Si2Ti (space group Fddd, #70), one extra S atom, on the Si sublattice, displacing the host Si, axes ordered a < b < c
functional: r²SCAN
remark: not checked against measurements; a lower pair with a displaced host atom isn't counted
defect formation energy relative to the lowest-energy S site at the Ti-rich limit where a native defect becomes spontaneous: 3.18 eV
defect formation energy relative to the lowest-energy S site at the Si-rich limit where a native defect becomes spontaneous: 1.52 eV
formation energy above that of the most favorable S site, for chemical potentials at the middle of their allowed range: 2.27 eV